DFT results

* Sr6SeSTe4 (C2/m): rMS-RPBEl (remark: doubtful: it includes the strain energy of another functional's geometry) Sr3SeTe2–Sr3STe2 mixing energy (P-3m1 endmembers as reference) 1.031 meV/atom